At the r²SCAN+U level, monoclinic Cu2Mg22MnO28 in No. 12 shows a bulk elastic modulus of 150 GPa.

According to r²SCAN, trigonal B8FMg2Sc6 in No. 156 has a density of 3.20 g/cm3, a cohesive energy of 5.54 eV/atom and a DOS(E_F) of 0.437 per eV per atom.

According to r²SCAN, the (101) facet of tetragonal Pd6ZnZr in No. 123 has a surface energy per unit area of 1.8 J/m².

At the r²SCAN+rVV10 level, the (11-22) facet of hexagonal copper(I) arsenide in No. 194 shows a surface energy per unit area of 1.1 J/m².

At the r²SCAN level, HoBeSi in P63/mmc shows an average vacancy-set energy of 2.66 eV.

At the r²SCAN level, Heusler Co2HfSn shows a bulk elastic modulus of 171 GPa.

According to r²SCAN+U, monoclinic Ni3O6Rh2 in No. 12 has a density of 7.05 g/cm3 and a signed distance to the hull of all other phases (positive above) of 121 meV/atom.

At the r²SCAN level, the (11-22) facet of hexagonal BaCuPt4 in No. 187 shows a surface energy per unit area of 1.5 J/m².

According to HSE06, orthorhombic Ni3O10Sr4 in No. 64 has a computed energy gap of 2.1 eV.

At the r²SCAN+rVV10 level, SbP5 in P2/m shows a formation enthalpy of 0.1 eV/atom.

At the r²SCAN level, monoclinic beryllium diphosphide in No. 15 shows a density of 2.49 g/cm3, a signed distance to the hull of all other phases (positive above) of -217 meV/atom and a cohesive energy of 3.92 eV/atom. Measurements on BeP2 (phase not stated) find a density of 2.49 g/cm³.

According to r²SCAN, triclinic LiLu15MoO40Ti7 in No. 1 has a computed energy gap of 2.2 eV.

At the r²SCAN level, monoclinic Cu7Pd24S14Tl in No. 8 shows a net magnetization of 0.0 μB/atom.

At the r²SCAN level, monoclinic aluminium sulphide in No. 12 shows a net magnetization of 0.0 μB/atom.

According to r²SCAN, triclinic Cd4GaGe3Li7MgO16 in No. 1 has a density of 4.69 g/cm3, a signed distance to the hull of all other phases (positive above) of 23 meV/atom and a cohesive energy of 4.38 eV/atom.

At the r²SCAN level, monoclinic ordered Cs0.5K0.5Ca3GeAs in No. 10 shows a bulk elastic modulus of 20 GPa.